DFT results

orthorhombic intermetallic Ru3Pt (#25), +1.6% strain along [010], no Poisson relaxation | PBEsol | mean density of states in a window of roughly ±0.2 eV centred on E_F: 1.105 states/eV per atom | avg. Fermi velocity v_F: 3.840 10⁵ m/s | strain energy per atom: 6.316 meV/atom | uniaxial stress (+ tensile, − compressive): 9.307 GPa
tetragonal tantalum vanadium selenide (TaVSe5) (#107), at 8 GPa | PBEsol | mean density of states in a window of roughly ±0.2 eV centred on E_F: 0.563 states/eV per atom
tetragonal vanadium palladium germanide (VPdGe) (#129) | PBE | mean density of states in a window of roughly ±0.2 eV centred on E_F: 0.965 states/eV per atom
orthorhombic Si4CGe3 (#38), +3% strain along [100], no Poisson relaxation | vdW-DF-cx | mean density of states in a window of roughly ±0.2 eV centred on E_F: 0.133 states/eV per atom
tetragonal Ta2CN (#123) | PBE | mean density of states in a window of roughly ±0.2 eV centred on E_F: 0.363 states/eV per atom | avg. Fermi velocity v_F: 9.679 10⁵ m/s
tetragonal strontium titanium ruthenium oxide (Sr2TiRuO6) (#87) | PBEsol | mean density of states in a window of roughly ±0.2 eV centred on E_F: 0.602 states/eV per atom | largest local magnetic moment (spin contribution): 0.001 Bohr magnetons | electron spin polarization in an energy window around E_F: -63.88 %
monoclinic Cd2Ge2P3Cl3 (#12) | optB88-vdW | mean density of states in a window of roughly ±0.2 eV centred on E_F: 0.289 states/eV per atom
rhombohedral magnesium tin arsenide (MgSnAs2) (#160), under uniaxial strain of +0.75% in the [11-20] direction | r2SCAN+D3(BJ) (remark: doubtful) | mean density of states in a window of roughly ±0.2 eV centred on E_F: 0.034 states/eV per atom
Ag2Cd (I4/mmm), +1.5% biaxial strain in the (001) plane | vdW-DF-cx | mean density of states in a window of roughly ±0.2 eV centred on E_F: 0.284 states/eV per atom | mean biaxial stress (tension positive): 1.428 GPa
CsCl-type PdMg (Pm-3m) | PBE | mean density of states in a window of roughly ±0.2 eV centred on E_F: 0.429 states/eV per atom
cubic intermetallic Fe7Pt (#229) | WC | mean density of states in a window of roughly ±0.2 eV centred on E_F: 0.898 states/eV per atom | electron spin polarization in an energy window around E_F: 7.99 % | largest local magnetic moment (spin contribution): 2.487 Bohr magnetons
Ag3Sb (Pmm2) | r2SCAN | mean density of states in a window of roughly ±0.2 eV centred on E_F: 0.283 states/eV per atom | avg. Fermi velocity v_F: 9.389 10⁵ m/s